Simulation summary

| Formula | Case | Theory | Remark | Result |
|---|---|---|---|---|
| pristine monoclinic HfO2(001) | Cl atom (in BCl2; bonded to B, and to 2 Hf of the surface) of reacted BCl3 (split into BCl2 (on Hf and O) and Cl (on Hf)), at a coverage of 0.95/nm² | r²SCAN on r²SCAN+rVV10 geometries | the surface is metastable, as it has a lower form; other products may be lower | ground-state q_Bader(Cl) -0.66 e; Bader charge of Cl with the core hole (hole charge included) 0.04 e; ΔN_Bader of the adsorbate (core-hole state minus ground state, overestimates charge transfer) 0.25 |
| bond scission in SiH2Cl* yielding SiHCl* + H* on Si-terminated HfSi(210) (axes chosen so that b < c < a) | - | r²SCAN+rVV10//rev-vdW-DF2 | the same calculation in rev-vdW-DF2 missed its lab check | activation energy from the adsorbed reactant 0.30 eV |
| gas-phase dissociative electron attachment e⁻ + NHtBu → NtBu + H⁻ | parent molecule: tert-butylaminyl radical | PBE0-D3(BJ)//ωB97X-D3(BJ) | not checked against measurements | thermodynamic threshold energy at 0 K 2.98 eV |
| amorphous InGaZnO4 | O atom (bonded to 2 In, 1 Ga and 1 Zn; to 3 In and 1 Ga without the defect; 2.97 Å from the defect) at an O vacancy holding one H (charge +1; as H on metal; the missing O was bonded to 1 In, 2 Ga and 1 Zn; nearest metals Zn at 2.0 Å, Ga at 2.2 Å, In at 2.3 Å, Zn at 3.3 Å and Ga at 3.4 Å) | LAK on r²SCAN geometries | such values missed their lab check; a learned potential made the glass; includes a lasting rearrangement of the glass | ¹⁷O quadrupole coupling constant (C_Q) -3.96 MHz |
| CH2C adsorbed on the Mo(110) surface | - | rev-vdW-DF2 | some starts fell apart, so it may be short-lived | shortest C–Mo bond length between adsorbate and surface 2.09 Å; d(C–C) in the adsorbate 1.43 Å; maximum C-H bond length within the adsorbate 1.13 Å |
| (431) twinning boundary in β-phase Sn | - | PBEsol | not checked against measurements; a lower structure may exist; the work of separation may be too high | work of separation (W_sep) 1.04 J/m2 |
| Cu in place of one Mo atom 4.6 Å below the Mo/Si-terminated tetragonal MoSi2(110) surface | - | rev-vdW-DF2 | this method missed its lab check on pure metals | E_sub (Cu replacing Mo, solid Cu and Mo as references) 3.10 eV |
| gas-phase reaction MoOF4 + SiH(OSiH3)3 → Mo(Si(OSiH3)3)(OH)F4 | second reactant: a molecular model of a hydride; surface modeled: silica | PW6B95-D3(BJ)//ωB97X-D3(BJ) | not checked against measurements | enthalpic barrier at 298 K from infinitely separated reactants along the singlet reaction path 205.9 kJ mol⁻¹ |
| fluorinated β-Ga2O3(010) with 11.6 F/nm² | ligand transfer F* + BBr3 → Br* + BFBr2, which hands Br to a top Ga atom (originally bonded to 3 F and 2 O), periodic surface cell, 1.37 nm² in area | ωB97M-V//r²SCAN+rVV10 | not checked against measurements; the surface is metastable, as it has a lower form | adsorption energy E_ads prior to reaction, with negative values for exothermic adsorption -1.76 eV; ΔE_rxn (separated reactants → separated products, lowest-energy surface configuration found) -1.29 eV |
| H-covered Ge(111) | reaction AsH3(g) + H* → AsH2* + H2(g) (exchange with a surface group; the two bonds swap partners) at a surface Ge atom, 1.25 nm² cell | rev-vdW-DF2//r²SCAN+rVV10 | not checked against measurements | E_ads of the unreacted molecule (negative = bound) -0.13 eV; energy of the separated products relative to the separated reactants -0.57 eV; reaction energy from separated reactants to adsorbed products, before desorption -0.61 eV; desorption energy E_des (gaseous product) 0.04 eV |
| single gas-phase pair of neutral Al and Xe atoms | lowest state found, referenced to the free atoms | scalar-relativistic ωB97M-V | not checked against measurements | interaction energy at a separation of 2 Å 4.908 eV; interaction energy at a separation of 2.2 Å 2.591 eV; interaction energy at a separation of 2.4 Å 1.374 eV; interaction energy at a separation of 2.6 Å 0.713 eV; interaction energy at a separation of 2.8 Å 0.348 eV; interaction energy at a separation of 3 Å 0.147 eV |
| atomic H adsorbed on fluorinated wurtzite ZnO(0001), with 5.6 bridging F per nm² | surface coverage 0.92 /nm² | r²SCAN+rVV10 | a self-trapped state could be lower; the gap nearly closes, so it's sensitive to the cell and method; the slab has an unscreened polarization field; a bond of the surface opens | shortest bond from adsorbate H to surface F 1.14 Å |